crystal	space group	system	measured	theory	remark	result
FeCl2	P42/mnm	-0.8% biaxial strain in the (001) plane	unstrained FeCl2 (R-3m): ordered moment = 4.2 μB (for Fe, 4.2 K)	PBE	not the ground state	spin polarization ratio near the Fermi energy -100 %; highest spin moment of any atom 3.490 Bohr magnetons; average of the two in-plane principal stresses (tension taken as positive) -0.471 GPa
ZrSe2	P42/nmc	-	-	MACE-MPA-0 (machine-learned potential)	-	cell volume per atom 24 A^3/atom
B2 TaMo	-	-	-	r2SCAN	without LO-TO splitting	highest optical phonon frequency at Γ 227 cm⁻¹
GeSiO4	C2	+1.6% biaxial strain in the (001) plane	-	SevenNet-l3i5 (machine-learned potential)	-	cell volume per atom 17 A^3/atom
cubic LiPb	Fd-3m	-	-	PBE	-	electronic DOS in a window of about ±0.2 eV centered on the Fermi energy 0.419 states/eV per atom
hexagonal Zr₃Si₃P₈	P-6	under 5 GPa pressure	-	PET-OMat-S (machine-learned potential)	-	cell volume per atom 18 A^3/atom
cubic ordered CdS₀.₇₅Se₀.₂₅	P-43m	uniaxially strained by -2% along [110]	-	GLLB-SC	-	conduction-band effective mass 0.14 m_0
monoclinic ZrGeSi₂O₈	C2	ordered, space group C2, 50% unlike pairs	-	PBEsol	-	ΔE_f -2.6 eV atom⁻¹
SrZrO3	Pnma	+2.25% biaxial strain in the (001) plane	-	PBEsol	-	calculated band gap 3.6 eV
trigonal Ru₂Ni	P-3m1	-	-	RPBE	-	electronic DOS in a window of about ±0.2 eV centered on the Fermi energy 1.438 states/eV per atom; average Fermi velocity 3.577 10⁵ m/s
hexagonal MoVS₂Se₂	P-6m2	-	-	LDA	-	electronic DOS in a window of about ±0.2 eV centered on the Fermi energy 0.529 states/eV per atom; highest spin moment of any atom 0.000 Bohr magnetons; spin polarization ratio near the Fermi energy -4.72 %
hexagonal gadolinium sesquioxide	-	uniaxially strained by +0.8% along [0001]	unstrained Gd2O3 (body-centred cubic, Ia-3): density = 7.407 g/cm³ (288 K)	PBE	-	lattice parameter a 3.736 Å; cell parameter along the c axis 6.008 Å; D_calc 8.288 g/cm3; mean nearest-neighbour (NN) spacing 2.325 Å; shortest Gd–X distance (X in the first shell) 2.250 Å; longest center-to-vertex distance in the Gd coordination polyhedron 2.625 Å